Calculated properties

At the binary-encounter-Bethe (BEB) theory on G0W0 levels//ωB97X-D3(BJ) level, gaseous NbOCl3 (name: trichlorooxoniobium) (remark: not checked against measurements) shows a total electron-impact ionization cross section at 15 eV of 1.48 Å², a total electron-impact ionization cross section at 20 eV of 5.23 Å², a total electron-impact ionization cross section at 30 eV of 10.2 Å², a total electron-impact ionization cross section at 50 eV of 14.2 Å², a total electron-impact ionization cross section at 70 eV of 15.2 Å² and a total electron-impact ionization cross section at 100 eV of 14.8 Å². According to binary-encounter-Bethe (BEB) theory on G0W0 levels//ωB97X-D3(BJ), gaseous PO2(OH) (name: hydroxodioxophosphorus) (remark: not checked against measurements) has a total electron-impact ionization cross section at 15 eV of 0.293 Å², a total electron-impact ionization cross section at 20 eV of 1.58 Å², a total electron-impact ionization cross section at 30 eV of 3.87 Å², a total electron-impact ionization cross section at 50 eV of 6.20 Å², a total electron-impact ionization cross section at 70 eV of 7.03 Å² and a total electron-impact ionization cross section at 100 eV of 7.25 Å². According to binary-encounter-Bethe (BEB) theory on G0W0 levels//ωB97X-D3(BJ), gaseous BF3(NH3) (name: amminetrifluoroboron) (remark: not checked against measurements) has a total electron-impact ionization cross section at 15 eV of 0.108 Å², a total electron-impact ionization cross section at 20 eV of 1.17 Å², a total electron-impact ionization cross section at 30 eV of 3.69 Å², a total electron-impact ionization cross section at 50 eV of 6.44 Å², a total electron-impact ionization cross section at 70 eV of 7.56 Å² and a total electron-impact ionization cross section at 100 eV of 8.02 Å².